DFT results

Al3Ta3N8 [Pm]
functional: HSE06 hybrid DFT
calculated minimum direct band gap: 2.998 eV

W3S4Se2, two-dimensional structure
functional: GFN1-xTB (tight binding)
calculated minimum direct band gap: 2.131 eV

tin silicide (SnSi5) [P3m1, trigonal]
functional: r2SCAN meta-GGA
calculated minimum direct band gap: 0.697 eV

HfTiSi2O8 [I-4m2, tetragonal], same cell size and shape as HfZrSi2O8
functional: GGA-PBE
calculated minimum direct band gap: 2.344 eV

cadmium magnesium tin oxide (Cd3MgSn2O8) [Pm, monoclinic]
functional: MS2
calculated minimum direct band gap: 1.156 eV

ordered MgBr1.5I0.5 [P3m1, trigonal], uniaxially strained by +3% along [11-20]
functional: GW (G0W0@PBE)
calculated minimum direct band gap: 4.663 eV

ScPb2AsO6 [Imm2, orthorhombic]
functional: GGA-PBE
calculated minimum direct band gap: 2.491 eV

calcium magnesium platinum oxide (CaMgPt3O8) [R3m, rhombohedral]
functional: HSE06@PBE
calculated minimum direct band gap: 3.265 eV